{"formula": "YInO3", "sg": "R32", "xc": "r²SCAN", "remark": "doubtful", "hole effective mass (harmonic mean over directions) [m_0]": 1.732}
{"formula": "BaAl2ZrO6", "sg": "I-42m", "xc": "revPBE", "hole effective mass (harmonic mean over directions) [m_0]": 0.999}
{"formula": "2H-CuGaO2", "sg": "P63/mmc", "xc": "GGA-PBE", "remark": "doubtful", "hole effective mass (harmonic mean over directions) [m_0]": 3.572}
{"formula": "ordered MoS1.5Se0.25Te0.25", "sg": "Pm", "case": "sheared by +1.5% between the [010] and [001] axes", "xc": "GFN1-xTB (tight binding)", "remark": "doubtful: it relaxed to a cell whose proportions differ from the given one's by over 8%", "hole effective mass (harmonic mean over directions) [m_0]": 1.199, "strain energy Es [meV atom⁻¹]": 0.132, "τ [GPa]": 0.160}
{"formula": "h-BN", "sg": "P63/mmc", "case": "-1.2% biaxial strain in the (0001) plane", "xc": "LDA (VWN)", "remark": "doubtful", "hole effective mass (harmonic mean over directions) [m_0]": 0.887}
{"formula": "TiSO5", "sg": "Pnma", "xc": "GGA-PBEsol", "remark": "doubtful", "hole effective mass (harmonic mean over directions) [m_0]": 1.541}
{"formula": "ScSi2NbO8", "sg": "I-4m2", "case": "+1.2% biaxial strain in the (001) plane", "xc": "RPBE", "hole effective mass (harmonic mean over directions) [m_0]": 2.299}
{"formula": "NaYOS", "sg": "Pmm2", "xc": "WC", "remark": "doubtful", "hole effective mass (harmonic mean over directions) [m_0]": 1.076}
{"formula": "ordered Cd2Sn0.5Si0.5O4", "sg": "F-43m", "xc": "r²SCAN", "remark": "doubtful", "hole effective mass (harmonic mean over directions) [m_0]": 1.346}
{"formula": "TiO2", "sg": "Fd-3m", "case": "biaxially strained by -2.4% in the (001) plane", "xc": "PBE+U", "remark": "doubtful", "hole effective mass (harmonic mean over directions) [m_0]": 1.422, "expt.": "unstrained TiO2 (anatase, I41/amd): hole mass 0.8 m_e (298 K)"}
{"formula": "In7GaTe4Se4", "sg": "Pm", "xc": "r2SCAN+D3(BJ)", "hole effective mass (harmonic mean over directions) [m_0]": 0.182}
{"formula": "HfSnSeS3", "case": "sheet, +0.8% uniaxial strain in its plane, at right angles to a shortest lattice vector", "xc": "revPBE", "remark": "doubtful", "hole effective mass (harmonic mean over directions) [m_0]": 0.383}
{"formula": "InGa3Al2P6", "sg": "P3m1", "xc": "TPSS", "hole effective mass (harmonic mean over directions) [m_0]": 0.355}
{"formula": "Ga2CS", "sg": "P3m1", "xc": "GGA-PBE", "hole effective mass (harmonic mean over directions) [m_0]": 0.298}
{"formula": "YNbO4", "sg": "P-4m2", "xc": "GGA-PBE", "hole effective mass (harmonic mean over directions) [m_0]": 1.524}
{"formula": "ordered Sn0.25Si0.75O2", "sg": "C2", "case": "lattice fixed to that of GeSi3O8", "xc": "GGA-PBEsol", "remark": "doubtful", "hole effective mass (harmonic mean over directions) [m_0]": 3.588}